DFT results

## vanadium ruthenium tantalum oxide (VRu2TaO8) in Cmm2, #35, on the lattice of VNb2TaO8
r2SCAN results
nearest-neighbor distance averaged over all atoms: 1.975 angstrom
average nearest-neighbor distance at the 6-coordinate Ru site: 2.067 angstrom

## ordered Ge0.1Si0.9 in I-4, #82, on the lattice of SnSi9
r2SCAN results
nearest-neighbor distance averaged over all atoms: 2.395 angstrom
average nearest-neighbor distance at the 4-coordinate Ge site: 2.437 angstrom

## ordered Cd0.5Hg0.5Se0.5Te0.5 in P3m1, #156, -3% biaxial strain in the (0001) plane, other dimensions held
r2SCAN results
nearest-neighbor distance averaged over all atoms: 2.659 angstrom
shortest Hg–neighbor distance in the first coordination shell: 2.668 angstrom
longest Hg–neighbour distance in the first coordination sphere: 2.784 angstrom

## ZnPbSSe in P3m1, #156, on the lattice of PbCdSSe
PBEsol results
nearest-neighbor distance averaged over all atoms: 2.551 angstrom
average nearest-neighbor distance at the 4-coordinate Zn site: 2.540 angstrom

## calcium lead tin oxide (Ca2PbSnO6) in Pmm2, #25, on the lattice of Ca2TiSnO6
PBE results
nearest-neighbor distance averaged over all atoms: 2.069 angstrom
average nearest-neighbor distance at the 5-coordinate Pb site: 2.051 angstrom

## AlBN2 in P3m1, #156, -3.6% biaxial strain in the (0001) plane, other dimensions held
PBE results
nearest-neighbor distance averaged over all atoms: 1.620 angstrom
shortest N–neighbor distance in the first coordination shell: 1.512 angstrom
longest N–neighbour distance in the first coordination sphere: 1.877 angstrom

## intermetallic IrCo in R-3m, #166, +1.6% uniaxial strain along [11-20], other dimensions held
PBE results
remark: not the ground state
nearest-neighbor distance averaged over all atoms: 2.606 angstrom
shortest Co–neighbor distance in the first coordination shell: 2.606 angstrom
longest Co–neighbour distance in the first coordination sphere: 2.706 angstrom

## ordered Ge0.25Si0.75O2 in C2/m, #12, +3% biaxial strain in the (100) plane, other dimensions held
PBE results
nearest-neighbor distance averaged over all atoms: 1.824 angstrom
shortest Si–neighbor distance in the first coordination shell: 1.805 angstrom
longest Si–neighbour distance in the first coordination sphere: 1.909 angstrom

## NbAsI in P-6m2, #187, on the lattice of NbPI
rev-vdW-DF2 results
nearest-neighbor distance averaged over all atoms: 2.748 angstrom
average nearest-neighbor distance at the 4-coordinate As site: 2.722 angstrom

## yttrium cadmium indium oxide (YCdInO4) in R3m, #160, on the lattice of ScCdInO4
LDA results
nearest-neighbor distance averaged over all atoms: 2.089 angstrom
average nearest-neighbor distance at the 5-coordinate Y site: 2.082 angstrom

## sodium rhodium oxide (NaRhO2) in R-3m, #166, on the lattice of AgRhO2
PBEsol results
nearest-neighbor distance averaged over all atoms: 2.047 angstrom
average nearest-neighbor distance at the 2-coordinate Na site: 2.104 angstrom

## AlNbTe4 in I222, +6.75% shear strain between [010] and [001]
rev-vdW-DF2 results
nearest-neighbor distance averaged over all atoms: 2.637 angstrom
shortest Nb–neighbor distance in the first coordination shell: 2.630 angstrom
longest Nb–neighbour distance in the first coordination sphere: 2.638 angstrom

## rubidium lutetium silver iodide (Rb2LuAgI6) in Fm-3m, #225, on the lattice of K2LuAgI6
PBEsol results
nearest-neighbor distance averaged over all atoms: 3.169 angstrom
average nearest-neighbor distance at the 12-coordinate Rb site: 4.144 angstrom

## potassium gold fluoride (KAuF4) in I4/mcm, #140
PBE results
remark: doubtful
nearest-neighbor distance averaged over all atoms: 2.088 angstrom

## Ni
PBEsol results
nearest-neighbor distance averaged over all atoms: 2.449 angstrom
unit-cell parameter a: 3.463 angstrom
average nearest-neighbor distance at the 12-coordinate Ni site: 2.449 angstrom
measured: a = 3.524 Å (fcc)

## Ge4SeS7, sheet
PBEsol results
nearest-neighbor distance averaged over all atoms: 2.414 angstrom
height difference Δz between the highest and lowest atoms: 2.941 angstrom
unit-cell parameter a: 6.834 angstrom
average nearest-neighbor distance at the 6-coordinate Ge site: 2.423 angstrom

## HfMo2N3 in P-3m1, on the lattice of HfTa2N3
PBE results
nearest-neighbor distance averaged over all atoms: 2.212 angstrom
average nearest-neighbor distance at the 6-coordinate Mo site: 2.227 angstrom

## ordered W0.75Mo0.25Te2 in Pm, #6, +2.25% uniaxial strain along [001], other dimensions held
PBE+D3(BJ) results
nearest-neighbor distance averaged over all atoms: 2.747 angstrom
shortest Te–neighbor distance in the first coordination shell: 2.712 angstrom
longest Te–neighbour distance in the first coordination sphere: 2.821 angstrom

## Nb3Zr3CN5 in Cm, #8, on the lattice of Ta3Nb3CN5
PBEsol results
nearest-neighbor distance averaged over all atoms: 2.159 angstrom
average nearest-neighbor distance at the 6-coordinate Zr site: 2.219 angstrom

## L12 Zn3Ti, +2% uniaxial strain along [110], other dimensions held
PBEsol results
nearest-neighbor distance averaged over all atoms: 2.725 angstrom
shortest Zn–neighbor distance in the first coordination shell: 2.725 angstrom
longest Zn–neighbour distance in the first coordination sphere: 2.780 angstrom

## ZrTiS3O in Amm2, #38, on the lattice of HfZrS3O
PBE results
nearest-neighbor distance averaged over all atoms: 2.307 angstrom
average nearest-neighbor distance at the 2-coordinate Ti site: 2.096 angstrom

## titanium tin sulfide (TiSnS4), freestanding sheet, on the lattice of ZrSnS4
PBE results
nearest-neighbor distance averaged over all atoms: 2.510 angstrom
height difference Δz between the highest and lowest atoms: 2.805 angstrom
average nearest-neighbor distance at the 6-coordinate Ti site: 2.493 angstrom

## ordered PdNiGe0.5Si1.5 in Pm, #6, +1.5% biaxial strain in the (001) plane, other dimensions held
PBEsol results
nearest-neighbor distance averaged over all atoms: 2.363 angstrom
shortest Ge–neighbor distance in the first coordination shell: 2.349 angstrom
longest Ge–neighbour distance in the first coordination sphere: 2.546 angstrom

## copper niobium oxide (CuNbO3) in R-3c, #167, -3% uniaxial strain along [11-20], other dimensions held
PBE results
nearest-neighbor distance averaged over all atoms: 1.965 angstrom
shortest O–neighbor distance in the first coordination shell: 1.957 angstrom
longest O–neighbour distance in the first coordination sphere: 2.012 angstrom